Simulation summary

Crystal; Space group; System; Functional; Remark; Result; measured
Sr₂Ca₂Mg₂SbAsP₂; Cm; -; LDA; -; E_form -1.09 eV per atom; -
CrMo₂Fe₆Si₃; Immm; -; optPBE-vdW; doubtful: it includes the strain energy of another functional's geometry; E_form -0.14 eV per atom; -
ScInN2; P4/nmm; -1.5% biaxial strain in the (001) plane; r2SCAN; -; V/N 11.9 Å^3/atom; -
TaV₂MoO₆; R3; 5 GPa; WC; doubtful; largest atomic spin magnetic moment 1.608 μ_B; -
AlAsSnSe; P3m1; -; rVV10; without LO-TO splitting; highest Γ-point phonon frequency 338 1/cm; -
Ca₄P₂ClI; R3̄m; -; mBEEF; -; E_form -1.75 eV per atom; -
HgTe; P4₂/mnm; +1% biaxial strain parallel to (001); HSE06; -; calculated band gap Eg 0.00 eV; unstrained HgTe (F-43m): band gap 0.0 eV (300 K)
NbRh₅; Cmmm; +2.4% biaxial strain parallel to (001); PET-OMAD-S (machine-learned potential); -; wavenumber of the lowest-lying optical phonon at the Brillouin zone centre (negative if imaginary) 121.1 1/cm; -